PBEsol+DMFT predicts that Ni8Zn3Zr (P3m1, #156) has a long-time d-shell moment in the paramagnet (maximum over sites) of 0.168 Bohr magnetons and a maximum short-time (τ = 0) d-shell moment of 0.998 Bohr magnetons.